Computed values

compound	symmetry	case	functional	ionization potential [eV]
Zn₂Hg₃Te₅	Imm2, no. 44	(100) face, 8.9 Å film	HSE06 hybrid DFT	5.49
BaScAuTe3	P21/m	(110) surface, 11.5 Å film	r2SCAN meta-GGA	4.48
thallium astatide	Fm-3m, no. 225	(001) face, 14.0 Å film	r2SCAN meta-GGA	5.33
CaCsSbBr₆	P312, no. 149	(11-20) face, 14.7 Å film	r2SCAN meta-GGA	6.71
Pb₇S₅Se₂	P-1, no. 2	(110) face, 8.2 Å film	DFT (PBEsol)	4.73
TlPO3	P21/c	(001) surface, 12.1 Å film	N12	6.44
Al₅PSb₄	I-4, no. 82	(100) face, 9.5 Å film	r2SCAN meta-GGA	4.73
CdCs₂AsH	P2₁/m, no. 11	(100) face, 21.7 Å film	r2SCAN meta-GGA	2.19
Cr₂Mg₂O₇	C2/m, no. 12	(110) face, 9.9 Å film	r2SCAN meta-GGA	5.21
In₂K₃Br₅	I4/mmm, no. 139	(110) face, 6.5 Å film	DFT (PBEsol)	4.63
K4BeP2	R-3m	(11-20) surface, 5.5 Å film	DFT (PBEsol)	1.91
LuLiSTe	P3m1, no. 156	(11-20) face, 8.2 Å film	TASK	5.53